Simulation summary

Within LAK on r2SCAN geometries, an In atom (bonded to 6 O; 3.98 Å from the defect) at an O vacancy holding one H (charge -1; as H on metal; the missing O was bonded to 4 In; nearest metals In at 2.1 Å, In at 2.2 Å, In at 2.3 Å, In at 2.4 Å and Ga at 2.7 Å) in amorphous InGaO_x (In/Ga = 2/1) (remark: such values missed their lab check, which had only other elements; a learned potential made the glass; it may ionize in a larger cell; metals trap two of the electrons, and in HSE06 such forms are almost never as stable as charge +1) is found to have a quadrupole coupling constant C_Q of ¹¹⁵In of -184 MHz.

An In atom (bonded to 6 O at 2.06 to 2.42 Å) in amorphous InGaO_x (In/Ga = 1/1) (defect-free, quenched sample 5) was studied in HSE06 on r2SCAN geometries (remark: such values missed their lab check, which had only other elements; a learned potential made the glass), where its quadrupole coupling constant C_Q of ¹¹⁵In equals -103 MHz.

Within HSE06 on r2SCAN geometries, an In atom (bonded to 6 O at 2.07 to 2.48 Å) in amorphous multicomponent oxide with In, Ga and Zn cations in a mole ratio of 1:4:1 (defect-free, quenched sample 4) (remark: such values missed their lab check, which had only other elements; a learned potential made the glass) is found to have a quadrupole coupling constant C_Q of ¹¹⁵In of 192 MHz.

Within LAK on r2SCAN geometries, an In atom (bonded to 5 O; 3.58 Å from the defect) at interstitial H (charge +1; as a hydroxyl; nearest metals Ga at 2.5 Å, In at 2.5 Å, Ga at 2.7 Å, In at 2.7 Å and Ga at 3.0 Å) in amorphous In-Ga oxide (In:Ga = 3:1) (remark: such values missed their lab check, which had only other elements; a learned potential made the glass; includes a lasting rearrangement of the glass) is found to have a quadrupole coupling constant C_Q of ¹¹⁵In of 275 MHz.

An In atom (bonded to 6 O; 3.47 Å from the defect) at interstitial H (charge -1; as a hydroxyl; nearest metals In at 2.6 Å, In at 2.7 Å, In at 3.2 Å, In at 3.2 Å and In at 3.4 Å) in amorphous InZnO_x (In/Zn = 1/1) was studied in r2SCAN (remark: such values missed their lab check, which had only other elements; a learned potential made the glass; it may ionize in a larger cell; metals trap two of the electrons, and in HSE06 such forms are almost never as stable as charge +1), where its quadrupole coupling constant C_Q of ¹¹⁵In equals -173 MHz and its quadrupolar asymmetry equals 0.57.

An In atom (bonded to 6 O; 3.00 Å from the defect) at an O vacancy with one H 3.1 Å away (charge -1; as H on metal; the missing O was bonded to 3 In; the metals nearest to the vacant site are In at 1.5 Å, In at 2.1 Å, In at 2.4 Å, Zn at 2.4 Å and In at 3.6 Å) in amorphous InZnO_x (In/Zn = 2/1) was studied in r2SCAN (remark: such values missed their lab check, which had only other elements; a learned potential made the glass; it may ionize in a larger cell; metals trap two of the electrons, and in HSE06 such forms are almost never as stable as charge +1; includes a lasting rearrangement of the glass), where its quadrupole coupling constant C_Q of ¹¹⁵In equals -206 MHz and its quadrupolar asymmetry equals 0.71.

Within r2SCAN, an In atom (neighbours O at 2.04, 2.10, 2.10, 2.12, 2.37 and 2.50 Å; nearest metal Zn at 3.05 Å; 2.33 Å from the defect) at interstitial H (charge +1; as a hydroxyl; nearest metals In at 2.3 Å, In at 2.5 Å, In at 2.6 Å, Zn at 2.7 Å and In at 2.8 Å) in amorphous multicomponent oxide with In, Ga and Zn cations in a mole ratio of 3:2:1 (remark: such values missed their lab check, which had only other elements; a learned potential made the glass) is found to have a quadrupole coupling constant C_Q of ¹¹⁵In of -230 MHz and a quadrupolar asymmetry of 0.89.

An In atom (bonded to 6 O; 3.76 Å from the defect) (the higher in coupling of 2 such) at an O vacancy holding two H (charge 0; as two H on metals; the missing O was bonded to 4 In; nearest metals In at 2.1 Å, In at 2.2 Å, In at 2.4 Å, In at 2.6 Å and In at 3.8 Å) in amorphous multicomponent oxide with In, Ga and Zn cations in a mole ratio of 3:1:1 was studied in LAK on r2SCAN geometries (remark: such values missed their lab check, which had only other elements; a learned potential made the glass; the structure isn't a minimum in HSE06), where its quadrupole coupling constant C_Q of ¹¹⁵In equals 221 MHz.